PBEsol run on SiSn (space group No. 186), (0001) in-plane biaxial strain of +2% (remark: without LO-TO splitting) finished: highest Γ-point phonon frequency = 334 1/cm
HSE06 run on scandium germanide (ScGe2) (space group No. 63), uniaxial strain ε = +3.6% along [001] finished: min. optical phonon freq. at Γ (imag. as negative) = 82.09 1/cm
PBEsol run on Ba2SbNbO6 (space group C2/m) (remark: without LO-TO splitting) finished: highest Γ-point phonon frequency = 722 1/cm
HSE06 run on GaAl2BAs4 (space group No. 25), at the lattice parameters of GaAl2BP4 finished: theoretical lowest direct bandgap = 1.264 eV